crystal & case & theory & remark & result \\
\hline
thermal ALD of CoSi$_2$ on Co/Si-terminated CoSi$_2$(110) using Co(acac)2 followed by Si$_3$H$_8$ & doses: 10 Pa for 2 s then 100 Pa for 10 s, with 5 s purges, acac: acetylacetonate & a mean-field microkinetic model on r2SCAN+rVV10//rev-vdW-DF2 (worse than guessing on published processes) & this model missed its lab check; the model has no sink for the precursor's carbon, so any that stays limits growth; the precursor may be bound too weakly, as this method favours another spin; no growth of CoSi2, with solid SiC favoured; that may be false, as this functional puts deposition too far uphill & net Co growth per cycle (100 °C) 0.00 atoms/nm²; net Si growth per cycle (100 °C) 0.00 atoms/nm² \\
Co(acac)2/Si$_2$H$_6$ thermal ALD process for Co on Co(0001) & doses: 10 Pa for 2 s then 100 Pa for 10 s, with 5 s purges, acac: acetylacetonate & a mean-field microkinetic model on rev-vdW-DF2 (worse than guessing on published processes) & this model missed its lab check; may miss an oxide, with no Hubbard U; the model has no sink for the precursor's carbon, so any that stays limits growth; saturation is unsure, as dense layers rebuild the surface; no growth of Co, with solid C favoured; that may be false, as this functional puts deposition too far uphill & net Co growth per cycle (200 °C) 0.00 atoms/nm²; net Co growth per cycle (300 °C) 0.00 atoms/nm²; net Co growth per cycle (400 °C) 0.00 atoms/nm² \\